## YCo₄Al (space group No. 65)
r²SCAN results
crystal density: 6.68 g/cm3
energy above the convex hull of competing phases: 31 meV per atom
cohesive energy E_c: 4.67 eV per atom
DOS(E_F): 0.52 per eV per atom

## Zr4TiC2N3 (space group C2/m)
r²SCAN results
crystal density: 6.64 g/cm3
energy above the convex hull of competing phases: 51 meV per atom
cohesive energy E_c: 7.27 eV per atom
DOS(E_F): 0.30 per eV per atom

## LiY₄AlSi₂ (space group No. 140)
PBEsol results
crystal density: 3.95 g/cm3
energy above the convex hull of competing phases: 43 meV per atom
DOS(E_F): 0.79 per eV per atom

## Rh₂Hf₃O₉ (space group No. 15)
r²SCAN results
crystal density: 8.83 g/cm3
energy above the convex hull of competing phases: 127 meV per atom
cohesive energy E_c: 6.60 eV per atom

## SrPb₂Bi₂ (space group No. 63)
r2SCAN+rVV10 results
crystal density: 9.40 g/cm3
energy above the convex hull of competing phases: 25 meV per atom
cohesive energy E_c: 3.06 eV per atom
DOS(E_F): 0.36 per eV per atom

## CsAu (space group No. 225)
r2SCAN+rVV10 results
crystal density: 6.04 g/cm3
cohesive energy E_c: 2.51 eV per atom
experiment: CsAu (CsCl type, Pm-3m): density 7.065 g/cm³

## Bi₄Mn₆O₁₉ (space group No. 197)
SCAN results
crystal density: 7.57 g/cm3
DOS(E_F): 0.30 per eV per atom

## CaMoO3 (space group Pnma)
r2SCAN+U results
crystal density: 5.10 g/cm3
energy above the convex hull of competing phases: 6 meV per atom
experiment: density 5.171 g/cm³ (perovskite type, X-ray cell volume)

## LaNdO3 (space group P3m1)
HSE06 results
crystal density: 6.93 g/cm3
energy above the convex hull of competing phases: 25 meV per atom

## Zr4Ir4As4H (space group Pm), no spin
r²SCAN results
crystal density: 11.75 g/cm3
cohesive energy E_c: 5.85 eV per atom
DOS(E_F): 0.349 per eV per atom

## AlGe2AsO8 (space group Immm)
r2SCAN+rVV10 results
crystal density: 5.72 g/cm3
cohesive energy E_c: 5.21 eV per atom

## RbYP4O12 (space group P21/c)
r²SCAN results
crystal density: 3.38 g/cm3
energy above the convex hull of competing phases: -17 meV per atom
cohesive energy E_c: 5.59 eV per atom

## MgHf₃C₂N₂ (space group No. 166)
r²SCAN results
crystal density: 10.69 g/cm3
energy above the convex hull of competing phases: 42 meV per atom
cohesive energy E_c: 7.08 eV per atom
DOS(E_F): 0.09 per eV per atom

## Th₃ReC₄ (space group No. 47)
r2SCAN+rVV10 results
crystal density: 11.45 g/cm3
energy above the convex hull of competing phases: 96 meV per atom
cohesive energy E_c: 7.55 eV per atom
DOS(E_F): 0.51 per eV per atom

## Ti2BO (space group Pmmm)
r²SCAN results
crystal density: 5.07 g/cm3
energy above the convex hull of competing phases: 46 meV per atom
cohesive energy E_c: 6.42 eV per atom
DOS(E_F): 0.40 per eV per atom

## TaMoN₂ (space group No. 187)
r²SCAN results
crystal density: 12.11 g/cm3
energy above the convex hull of competing phases: 116 meV per atom
cohesive energy E_c: 6.63 eV per atom
DOS(E_F): 0.44 per eV per atom

## SrZrO₃ (space group No. 148)
r²SCAN results
crystal density: 5.03 g/cm3
energy above the convex hull of competing phases: 69 meV per atom
cohesive energy E_c: 6.72 eV per atom
experiment: SrZrO3 (Pnma): density 5.48 g/cm³

## LaCu₃Ti₄O₁₂ (space group No. 204)
r²SCAN results
crystal density: 5.70 g/cm3
energy above the convex hull of competing phases: 28 meV per atom
cohesive energy E_c: 6.09 eV per atom
DOS(E_F): 0.28 per eV per atom

## double perovskite Ba₂InTaO₆
r²SCAN results
crystal density: 7.73 g/cm3
energy above the convex hull of competing phases: -71 meV per atom
cohesive energy E_c: 6.13 eV per atom

## Ti₂MoCu (space group No. 123)
r²SCAN results
crystal density: 7.03 g/cm3
energy above the convex hull of competing phases: 8 meV per atom
cohesive energy E_c: 4.85 eV per atom
DOS(E_F): 0.91 per eV per atom

## GdBi₁₅Te₁₅Se₁₆S (space group No. 1)
r2SCAN+rVV10 results
crystal density: 7.24 g/cm3

## V₃Mo₂Re₄N₈ (space group No. 187)
r²SCAN results
crystal density: 11.88 g/cm3
energy above the convex hull of competing phases: 36 meV per atom
cohesive energy E_c: 6.15 eV per atom
DOS(E_F): 0.23 per eV per atom

## Rb4W4O13 (space group P4/mmm)
r²SCAN results
crystal density: 7.42 g/cm3
energy above the convex hull of competing phases: 79 meV per atom
cohesive energy E_c: 5.69 eV per atom
DOS(E_F): 0.09 per eV per atom

## LaNiO₃ (space group No. 148)
r²SCAN results
crystal density: 7.09 g/cm3
energy above the convex hull of competing phases: 49 meV per atom
cohesive energy E_c: 5.86 eV per atom
experiment: LaNiO3 (rhombohedral, R-3c): density 7.219 g/cm³

## Ba₆MnNb₄O₁₈ (space group No. 166)
r²SCAN results
crystal density: 6.33 g/cm3
energy above the convex hull of competing phases: 23 meV per atom
cohesive energy E_c: 6.27 eV per atom

## CrMnB₃ (space group No. 63)
r²SCAN results
crystal density: 4.84 g/cm3
cohesive energy E_c: 5.12 eV per atom
DOS(E_F): 0.221 per eV per atom

## Ta₂O₃(OH)₄·5H₂O (space group No. 5)
r2SCAN+rVV10 results
crystal density: 3.93 g/cm3
energy above the convex hull of competing phases: 34 meV per atom
cohesive energy E_c: 4.51 eV per atom

## LuCuO₂ (space group No. 194)
r²SCAN results
crystal density: 7.76 g/cm3
energy above the convex hull of competing phases: 31 meV per atom
cohesive energy E_c: 6.05 eV per atom

## Tl₁₂SiO₄(TeO₃)₄ (space group No. 217)
r²SCAN results
crystal density: 7.87 g/cm3
energy above the convex hull of competing phases: 133 meV per atom
cohesive energy E_c: 3.56 eV per atom

## CsCu₆O₈ (space group No. 65)
r²SCAN results
crystal density: 4.83 g/cm3
energy above the convex hull of competing phases: 15 meV per atom
cohesive energy E_c: 3.93 eV per atom
DOS(E_F): 0.29 per eV per atom

## LiBe₂AlTe₄ (space group No. 121)
r²SCAN results
crystal density: 4.51 g/cm3
energy above the convex hull of competing phases: 43 meV per atom
cohesive energy E_c: 3.35 eV per atom

## Ca₂Rh₂In (space group No. 15)
r²SCAN results
crystal density: 5.99 g/cm3
energy above the convex hull of competing phases: 14 meV per atom
cohesive energy E_c: 4.05 eV per atom
DOS(E_F): 0.43 per eV per atom